DFT (r2SCAN) predicts that ordered V2Al0.75Ga0.25 (Immm, orthorhombic) has a formation energy from the elements of -0.23 eV/atom.
TM predicts that LuSc3CS3 (Amm2) (remark: doubtful: it includes the strain energy of another functional's geometry) has a mixing energy relative to Sc4CS3 and Lu4CS3 in the Cmmm structure of -3.217 meV per atom.
r²SCAN+rVV10 predicts that W2Mn4GeSi (P4/mmm, tetragonal) has an electronic density of states near the Fermi level (within about 0.4 eV) of 0.392 states/eV per atom.
SOGGA11 predicts that a neutral V(P) center (site 2 of 8) in In3GaAl4P8 (Pm, monoclinic) (cell size N_atoms = 32) (remark: doubtful) has a net spin magnetisation per cell of 0.069 Bohr magnetons and a maximum site-projected spin moment of 0.005 Bohr magnetons.
hybrid DFT (HSE06) predicts that Ti4RuAlN2 (P-6m2, hexagonal) has an electronic density of states near the Fermi level (within about 0.2 eV) of 0.435 states/eV per atom.
optPBE-vdW gives an Al(Zn) center in BaLaAu2Zn2 (P-3m1, trigonal) (1 in every 8 substituted) an electronic density of states near the Fermi level (within about 0.4 eV) of 0.750 states/eV per atom.
HISS gives Ag5Se (P-62m, hexagonal) a calculated band gap of 0.00 eV.
hybrid DFT (HSE06) gives a neutral V(Te) center in SnGe5Se5Te (P3m1, trigonal) (cell size N_atoms = 48) a calculated largest spacing between adjacent energy levels near the Fermi level of 0.389 eV and a calculated gap between the highest occupied and lowest unoccupied levels of 0.389 eV.
DFT (r2SCAN) predicts that the (100) Sr2Ga3 surface (Fdd2, orthorhombic) (15.6-Å-thick slab) has an E_vac − E_F of 2.49 eV.
PET-OMat-S (machine-learned potential) predicts that CaMgIn (Pnma, orthorhombic) has an atomic volume of 28.0 Å3/atom.
HISS predicts that the (110) FeCoZn surface (I4mm, tetragonal) (10.1-Å-thick slab) (remark: doubtful: the cells may be in different spin or electronic states, so their differences needn't come from the stated change) has a net spin moment of 1.58 μ_B/atom.
rVV10 gives a neutral Ti-on-Zr antisite in ZrTiN2 (I41/amd) (32-atom cell, from the pure elements) (remark: doubtful: it includes the strain energy of another functional's geometry) a defect formation enthalpy ΔH_f of -0.18 eV.
hybrid DFT (HSE06) predicts that a Cu(Ni) center (next to 1 Ge, 3 Ni, 6 Ru and 4 Si) in Ru2Ni5Ge2Si2 (P3m1, trigonal) (1 in every 15 substituted) (remark: doubtful) has a substitution energy E_sub of 0.68 eV.
hybrid DFT (HSE06) gives a Nb(Ta) center (next to 8 Co and 4 Ru) in Ta2Ru3Co3 (P-4m2, tetragonal) (1 in every 8 substituted) an electronic density of states near the Fermi level (within about 0.4 eV) of 0.621 states/eV per atom.
rVV10 gives the (0001) CoNi2 surface (P-3m1, trigonal) (12.0-Å-thick slab) an E_vac − E_F of 5.16 eV.
optPBE-vdW gives a neutral C interstitial in Pt9Sn2Bi (P4/mmm) (24-atom cell, from the pure elements) (remark: doubtful: it includes the strain energy of another functional's geometry) a defect formation enthalpy ΔH_f of 3.42 eV.
SevenNet-l3i5 (machine-learned potential) predicts that the (100) surface of LaZnAs2 (P4/nmm) (6.1 Å film) has a surface energy σ of 0.63 J/m^2.
r²SCAN+rVV10 gives a neutral V(O) center (next to 2 Co and 1 Ni) in Co3NiO8 (R-3m, rhombohedral) (cell size N_atoms = 24) (remark: doubtful: the cells may differ in a second way, such as a distortion that only some of them made, so their differences needn't come from the stated change) an electronic density of states near the Fermi level (within about 0.4 eV) of 0.356 states/eV per atom, a spin polarization near the Fermi level of -71.43 % and a maximum site-projected spin moment of 0.909 Bohr magnetons.
DFT (r2SCAN) gives In4Ta3NbO16 (C2, monoclinic) a mixing energy relative to InTaO4 and InNbO4 in the C2 structure of -0.450 meV per atom.
hybrid DFT (HSE06) predicts that Cr substituting for Fe (next to 4 Fe, 2 Pd and 6 Pt) in Fe5Pt4Pd (P2/m) (1 in 20) (remark: doubtful: the cell isn't fully relaxed) has a substitution energy E_sub of 0.73 eV.
PET-OMat-S (machine-learned potential) predicts that a Te(S) center in NaHS (R3m, rhombohedral) (1 in every 12 substituted) has a substitution energy E_sub of 1.15 eV.
hybrid DFT (HSE06) predicts that the (100) Rh2Pd surface (I4/mmm, tetragonal) (6.7-Å-thick slab) has an electronic density of states near the Fermi level (within about 0.2 eV) of 1.137 states/eV per atom.
DFT-LDA gives Pt2CuAl (P4/mmm) an electronic density of states near the Fermi level (within about 0.4 eV) of 0.207 states/eV per atom.
DFT (r2SCAN) predicts that Y substituting for La (next to 4 Pd and 8 Si) in La2PdSi3 (Fmmm) (1 in 8) has an a-axis length of 8.311 Å, a unit cell dimension b of 8.766 Å, a lattice constant c of 14.34 Å, an average bond length at the dopant site (12 nearest neighbors) of 3.215 Å and a relative change in volume per atom of -1.326 %.
MACE-MPA-0 (machine-learned potential) gives a Cd(In) center in LaZnIn (P63mc, hexagonal) (1 in every 8 substituted) a substitution energy E_sub of 0.48 eV.
optPBE-vdW gives NiAg2Cu4 (I4mm, tetragonal) an electronic density of states near the Fermi level (within about 0.4 eV) of 0.445 states/eV per atom.
r²SCAN+D3(BJ) predicts that a Nb(Ta) center (next to 6 Se) in Ta2W2Se7Te (Pm, monoclinic) (12.5% Nb-doped) has an electronic density of states near the Fermi level (within about 0.4 eV) of 0.421 states/eV per atom.
DFT (r2SCAN) gives BaMnPtO6 (P312, trigonal) a maximum site-projected spin moment of 2.391 Bohr magnetons.
HSEsol gives the (110) Sc2Au3Ag surface (P4mm, tetragonal) (7.4-Å-thick slab) (remark: doubtful: it includes the strain energy of another functional's geometry) a surface energy σ of 1.35 J/m^2.
DFT (r2SCAN) predicts that the (010) TaRu surface (Cmmm, orthorhombic) (10.1-Å-thick slab) has an average distance from each atom to its closest neighbor of 2.653 Å, a distance between the top and bottom atomic planes of the slab of 9.548 Å and a minimum nearest-neighbour distance of 2.582 Å.
PBEsol+DMFT gives ErCoC (P42/mmc, tetragonal) (remark: 4f levels left out) a calculated band gap of 0.00 eV.
DFT (PBEsol) gives ordered Sn0.6Si0.3Ge0.1 (Imm2, orthorhombic) an incompressibility of 54 GPa.